At the r2SCAN level, tetragonal InCsTe2 [I4/mcm] shows a formation energy of -0.9 eV atom⁻¹. According to r2SCAN, a (201) slab of tetragonal AuPt [P4/mmm] has a surface energy γ of 1.3 J/m2. At the the Bethe-Salpeter equation (on r2SCAN's bands) level, clinohedrite (CaZnSiO4·H2O) shows a BSE-calculated electron–hole binding energy of the lowest-lying spin-singlet exciton of 0.913 eV, an exciton singlet–triplet splitting of 162.2 meV, an oscillator strength of the first bright exciton along its strongest polarization direction of 0.56 per nm³, a total oscillator strength per unit volume of the lowest-energy bright exciton of 0.19 per nm³, a splitting between the lowest singlet and the first non-dark singlet of 264 meV and an E(first bright exciton) − E(S_1) of 264 meV. At the r2SCAN level, orthorhombic TiY2O5 [Pnma] shows a κ_L along the highest-κ direction at 300 K (r2SCAN, BTE) of 10.68 W/m·K and a relative increase in r²SCAN κ_lat at T = 300 K on removing phonon-isotope scattering of 0.26 %. At the Ziman's formula (on r2SCAN's electron-phonon coupling, with PBEsol's spin-orbit correction) level, rhombohedral Sn2Na5 [R-3m] shows a d ln ρ_e-ph/dT at T = 300 K (r2SCAN, SOC-corrected where applicable) of 0.343 % per K. According to Meep, on r2SCAN, Ta2Os5SiB2 [P4/mbm] (gap: HSE06) has a mask ΔBF between two pitches of 5.8 nm and a contrast of the reticle's dense line/space pattern of 95.0 %. According to r2SCAN, monoclinic OsSbTe [P2_1/c] has a mean atomic volume of 22 A^3/atom. At the r2SCAN level, AlGeSe [R-3m] shows a mean atomic volume of 25 A^3/atom. According to r2SCAN, Ba3MgTa2O9 [P-3m1] has a magnetic moment of 0.0 μB per atom. According to r2SCANh, tetragonal Mn2SrP2 [I4/mmm] has a formation energy of -1.0 eV atom⁻¹. According to HSE06 with spin-orbit coupling, monoclinic Sn2SeS [P2_1/m] has a difference between the direct and fundamental band gaps (HSE06+SOC) of 0.17 eV and a SOC-induced band gap narrowing (HSE06) of 0.02 eV. At the vdW-DF-cx level, BiInS3 [Pnma] shows a formation energy of -0.5 eV atom⁻¹. At the r2SCAN level, hexagonal Ta5N6 [P6_3/mcm] shows a transport spin polarisation P_t (negative for minority spin) of 0.00 %, a minimum plasma frequency over all directions of 2.78 eV, a maximum plasma frequency over all directions of 3.57 eV, an electron mean free path–resistivity product λρ_0 of 18.0 10⁻¹⁶ Ω m², a resistivity–mean free path product along the most favorable axis of 13.6 10⁻¹⁶ Ω m² and a resistivity × electron MFP, worst axis of 21.6 10⁻¹⁶ Ω m². At the strained cells' levels (r2SCAN, without spin-orbit coupling) level, trigonal HgMgSeS [P3m1] (temperature: 900, bands: hse06, carriers: electrons, doping: 19) shows a CBM deformation potential E_def of 3.4 eV. According to r2SCAN, orthorhombic Fe10V2Dy [Immm] has a formation energy of 0.0 eV atom⁻¹. At the spin-polarised G₀W₀@HSE06 (with r2SCAN+U's spin-orbit coupling added) level, monoclinic MoCr3La2Sr2O12 [C2/m] (start: HSE06) shows a G0W0(HSE06) quasiparticle gap including SOC of 1.74 eV, a conduction band edge spin splitting (HSE06+G0W0 with SOC) of 0.74 eV and an energy of the lowest unoccupied d state above the CBM (G0W0 on HSE06, with SOC) of 0.00 eV. At the Eliashberg theory (on r2SCAN's linear response, with PBEsol's spin-orbit correction) level, orthorhombic BiY4S2 [Cmcm] shows a Sommerfeld coefficient γ (r2SCAN, SOC-corrected where applicable) of 6.32 mJ/(mol K²), an anisotropic Migdal–Eliashberg critical temperature T_c (r²SCAN, SOC-corrected where applicable) of 0.0 K, a λ_e-ph of 0.27, a superconducting transition temperature from isotropic Eliashberg theory of 0.0 K, an electron–phonon coupling constant times mean square phonon energy (r2SCAN, including any spin–orbit correction) of 82 meV² and a logarithmic moment ω_log of the Eliashberg spectral function at the r2SCAN level, after any spin-orbit correction of 11.9 meV. According to r2SCAN, tetragonal Cu2LaGe2 [I4/mmm] has a formation energy of -0.6 eV atom⁻¹. According to G₀W₀@r2SCAN, TaNiPt2 [Pmmn] has an excited-electron lifetime at 2 eV from one-shot GW of 11.3 fs, a hot-electron inelastic mean free path at 2 eV calculated with G0W0 of 2.8 nm, a hot-electron inelastic mean free path at 5 eV calculated with G0W0 of 1.6 nm, a τ_h at 2 eV (G₀W₀) of 3.0 fs and a hot-hole inelastic mean free path λ_h at 2 eV from one-shot GW of 0.7 nm. At the HSE06 level, orthorhombic TaTiRbO5 [Pnma] shows a mean atomic volume of 15 A^3/atom. According to r2SCAN, monoclinic GaSiO3 [C2/c] has a ρ of 4.33 g/cm3 and a cohesive energy of 5.53 eV atom⁻¹. According to rev-vdW-DF2, orthorhombic SiSe (silicon monoselenide) [Cmc2_1] has a mean atomic volume of 24 A^3/atom. At the the bands' velocities (r2SCAN, with PBEsol's spin-orbit correction) level, rock salt gallium telluride [Fm-3m] shows a ħω_p (r2SCAN, incl. any SOC correction) of 7.58 eV. According to r2SCAN, tetragonal NiCaSi3 [I4mm] has a mean atomic volume of 16 A^3/atom.